Calculated properties

At the r²SCAN level, a Ga atom (bonded to 4 O; 3.34 Å from the defect) at an O vacancy holding two H (charge 0; as two H on metals; the missing O was bonded to 2 Ga and 1 Zn; nearest metals Ga at 1.7 Å, Ga at 1.9 Å, Zn at 2.0 Å, Ga at 3.0 Å and Ga at 3.2 Å) in gallium zinc oxide (amorphous, 5 Ga per 1 Zn) (remark: not checked against measurements; a learned potential made the glass; with the core hole its sign may differ) shows a ΔE$_B$(Ga 1s, initial state) with respect to the pristine-film Ga average of -0.18 eV and a ΔE$_B$(Ga 1s, initial state) with respect to the same site in the defect-free cell of 0.06 eV.

At the r²SCAN level, a Ga atom (bonded to 4 O; to 5 O without the defect; 2.16 Å from the defect) at an O vacancy (charge 0; the missing O was bonded to 2 In and 1 Ga; nearest metals In at 1.5 Å, In at 1.8 Å, Ga at 2.2 Å, In at 3.6 Å and Ga at 3.7 Å) in amorphous In-Ga-Zn oxide (In:Ga:Zn = 3:2:1) (remark: not checked against measurements; a learned potential made the glass; the structure isn't a minimum in HSE06; with the core hole its sign may differ) shows a ΔE$_B$(Ga 1s, initial state) with respect to the pristine-film Ga average of 0.27 eV and a ΔE$_B$(Ga 1s, initial state) with respect to the same site in the defect-free cell of 0.71 eV.

According to r²SCAN, a Ga atom (bonded to 5 O; 3.75 Å from the defect) at an O vacancy with one H 3.0 Å away (charge +1; as H on metal; the missing O was bonded to 2 In and 2 Ga; the metals nearest to the vacant site are In at 2.2 Å, Ga at 2.4 Å, Ga at 2.4 Å, In at 2.8 Å and Ga at 3.4 Å) in amorphous In-Ga oxide (In:Ga = 1:1) (remark: not checked against measurements; a learned potential made the glass; without the cell's charged background, about 0.2 eV higher per unit of positive charge; with the core hole its sign may differ) has a ΔE$_B$(Ga 1s, initial state) with respect to the pristine-film Ga average of -0.08 eV and a ΔE$_B$(Ga 1s, initial state) with respect to the same site in the defect-free cell of 0.02 eV.

At the r²SCAN level, a Ga atom (bonded to 5 O; 3.58 Å from the defect) at an O vacancy holding one H (charge -1; as H on metal; the missing O was bonded to 2 Ga and 2 Zn; nearest metals Ga at 1.8 Å, Zn at 2.2 Å, Ga at 2.4 Å, Zn at 3.3 Å and Ga at 3.6 Å) in amorphous 1:3:2 indium-gallium-zinc oxide (remark: not checked against measurements; a learned potential made the glass; metals trap two of the electrons, and in HSE06 such forms are almost never as stable as charge +1; without the cell's charged background, about 0.2 eV higher per unit of positive charge; with the core hole its sign may differ) shows a ΔE$_B$(Ga 1s, initial state) with respect to the pristine-film Ga average of 0.12 eV and a ΔE$_B$(Ga 1s, initial state) with respect to the same site in the defect-free cell of 0.11 eV.

At the r²SCAN level, a Ga atom (bonded to 4 O; 3.24 Å from the defect) at an O vacancy with two H 4.0 and 5.8 Å away (charge +2; as one H on metal and a hydroxyl; the missing O was bonded to 3 Ga; the metals nearest to the vacant site are Ga at 2.1 Å, Ga at 2.2 Å, Ga at 2.6 Å, Ga at 2.8 Å and Ga at 3.0 Å) in indium gallium oxide (amorphous, 1 In per 5 Ga) (remark: not checked against measurements; a learned potential made the glass; includes a lasting rearrangement of the glass; without the cell's charged background, about 0.2 eV higher per unit of positive charge; with the core hole its sign may differ) shows a ΔE$_B$(Ga 1s, initial state) with respect to the pristine-film Ga average of 0.18 eV and a ΔE$_B$(Ga 1s, initial state) with respect to the same site in the defect-free cell of 0.15 eV.

According to r²SCAN, a Ga atom (bonded to 4 O; 3.72 Å from the defect) at an O vacancy holding two H (charge +2; as one H on metal and a hydroxyl; the missing O was bonded to 1 In, 1 Ga and 1 Zn; nearest metals Zn at 1.9 Å, Ga at 2.1 Å, In at 2.9 Å, Ga at 3.3 Å and Ga at 3.3 Å) in amorphous 1:2:1 indium-gallium-zinc oxide (remark: not checked against measurements; a learned potential made the glass; without the cell's charged background, about 0.2 eV higher per unit of positive charge; with the core hole its sign may differ) has a ΔE$_B$(Ga 1s, initial state) with respect to the pristine-film Ga average of 0.35 eV and a ΔE$_B$(Ga 1s, initial state) with respect to the same site in the defect-free cell of 0.49 eV.

At the r²SCAN level, a Ga atom (bonded to 4 O; 2.76 Å from the defect) at an O vacancy (charge +2; the missing O was bonded to 3 Ga; nearest metals Ga at 1.7 Å, Ga at 2.0 Å, Ga at 2.8 Å, Ga at 3.3 Å and Ga at 3.3 Å) in Ga$_2$O$_3$ (amorphous) (remark: not checked against measurements; a learned potential made the glass; includes a lasting rearrangement of the glass; without the cell's charged background, about 0.2 eV higher per unit of positive charge; with the core hole its sign may differ) shows a ΔE$_B$(Ga 1s, initial state) with respect to the pristine-film Ga average of 0.04 eV and a ΔE$_B$(Ga 1s, initial state) with respect to the same site in the defect-free cell of 0.29 eV.

According to r²SCAN, a Ga atom (bonded to 4 O; 3.70 Å from the defect) at an O vacancy (charge 0; the missing O was bonded to 1 Ga and 3 Zn; nearest metals Zn at 1.7 Å, Zn at 1.8 Å, Zn at 1.9 Å, Ga at 3.0 Å and Zn at 3.2 Å) in amorphous Ga-Zn oxide (Ga:Zn = 1:2) (remark: not checked against measurements; a learned potential made the glass; includes a lasting rearrangement of the glass; with the core hole its sign may differ) has a ΔE$_B$(Ga 1s, initial state) with respect to the pristine-film Ga average of -0.30 eV and a ΔE$_B$(Ga 1s, initial state) with respect to the same site in the defect-free cell of 0.01 eV.

According to r²SCAN, a Ga atom (bonded to 4 O; to 5 O without the defect; 2.33 Å from the defect) at interstitial H (charge -1; as a hydroxyl; nearest metals Ga at 2.3 Å, Ga at 2.5 Å, Ga at 2.5 Å, Ga at 2.9 Å and In at 3.3 Å) in amorphous 1:4:1 indium-gallium-zinc oxide (remark: not checked against measurements; a learned potential made the glass; metals trap two of the electrons, and in HSE06 such forms are almost never as stable as charge +1; includes a lasting rearrangement of the glass; without the cell's charged background, about 0.2 eV higher per unit of positive charge; with the core hole its sign may differ) has a ΔE$_B$(Ga 1s, initial state) with respect to the pristine-film Ga average of -0.15 eV and a ΔE$_B$(Ga 1s, initial state) with respect to the same site in the defect-free cell of -0.19 eV.

According to r²SCAN, a Ga atom (bonded to 6 O; 3.71 Å from the defect) at an O vacancy holding two H (charge +2; as one H on metal and a hydroxyl; the missing O was bonded to 2 In and 1 Ga; nearest metals Ga at 1.9 Å, In at 2.7 Å, Ga at 3.0 Å, Ga at 3.2 Å and In at 3.4 Å) in indium gallium oxide (amorphous, 1 In per 2 Ga) (remark: not checked against measurements; a learned potential made the glass; without the cell's charged background, about 0.2 eV higher per unit of positive charge; with the core hole its sign may differ) has a ΔE$_B$(Ga 1s, initial state) with respect to the pristine-film Ga average of -0.28 eV and a ΔE$_B$(Ga 1s, initial state) with respect to the same site in the defect-free cell of -0.15 eV.

According to r²SCAN, a Ga atom (bonded to 4 O; 2.37 Å from the defect) at an O vacancy holding two H (charge +2; as one H on metal and a hydroxyl; the missing O was bonded to 2 Ga and 2 Zn; nearest metals Ga at 1.9 Å, Zn at 1.9 Å, Ga at 2.4 Å, Zn at 2.5 Å and Zn at 3.3 Å) in amorphous Ga-Zn oxide (Ga:Zn = 2:1) (remark: not checked against measurements; a learned potential made the glass; without the cell's charged background, about 0.2 eV higher per unit of positive charge; with the core hole its sign may differ) has a ΔE$_B$(Ga 1s, initial state) with respect to the pristine-film Ga average of 0.12 eV and a ΔE$_B$(Ga 1s, initial state) with respect to the same site in the defect-free cell of 0.12 eV.

At the r²SCAN level, a Ga atom (bonded to 4 O; 2.90 Å from the defect) at an O vacancy with one H 2.7 Å away (charge -1; as H on metal; the missing O was bonded to 1 In and 2 Zn; the metals nearest to the vacant site are Zn at 1.2 Å, Zn at 1.8 Å, In at 2.3 Å, Ga at 2.9 Å and Ga at 2.9 Å) in amorphous InGaZnO4 (remark: not checked against measurements; a learned potential made the glass; metals trap two of the electrons, and in HSE06 such forms are almost never as stable as charge +1; without the cell's charged background, about 0.2 eV higher per unit of positive charge; with the core hole its sign may differ) shows a ΔE$_B$(Ga 1s, initial state) with respect to the pristine-film Ga average of 0.10 eV and a ΔE$_B$(Ga 1s, initial state) with respect to the same site in the defect-free cell of -0.03 eV.

At the r²SCAN level, a Ga atom (bonded to 5 O; to 4 O without the defect; 3.37 Å from the defect) at an O vacancy (charge +2; the missing O was bonded to 2 Ga and 1 Zn; nearest metals Zn at 1.5 Å, Ga at 2.1 Å, Ga at 2.9 Å, Zn at 3.1 Å and Ga at 3.3 Å) in gallium zinc oxide (amorphous, 1 Ga per 1 Zn) (remark: not checked against measurements; a learned potential made the glass; includes a lasting rearrangement of the glass; without the cell's charged background, about 0.2 eV higher per unit of positive charge; with the core hole its sign may differ) shows a ΔE$_B$(Ga 1s, initial state) with respect to the pristine-film Ga average of -0.15 eV and a ΔE$_B$(Ga 1s, initial state) with respect to the same site in the defect-free cell of 0.26 eV.

According to r²SCAN, a Ga atom (neighbours O at 1.82, 1.85, 1.88 and 1.89 Å; nearest metal Ga at 2.79 Å) in amorphous 2:3:1 indium-gallium-zinc oxide (quenched structure 7, no defects) (remark: not checked against measurements; a learned potential made the glass) has a ΔE$_B$(Ga 1s, initial state) with respect to the pristine-film Ga average of -0.44 eV.